Computed values

## bixbyite In2O3 in Ia-3, As on O's site, charge +2, spin 1/2, about C1 symmetry, nucleus: In with 5 O at 2.09 to 2.24 Å and 1 As at 2.76 Å, 2.76 Å from the atom with the most spin
r2SCAN on HSE06 geometries results
remark: this charge is never the stable one
CQ(¹¹⁵In): 213 MHz
atomic spin population (Voronoi partitioning): 0.039 electrons